DFT results

PBEsol run on tetragonal intermetallic RhPt5Pd4 (P4/mmm) finished: bulk modulus K = 255 GPa
vdW-DF3-opt2 run on (100)-oriented monoclinic intermetallic Sr2Pt2In surface (C2/c), 19.9 Å film finished: calculated bandgap = 0.00 eV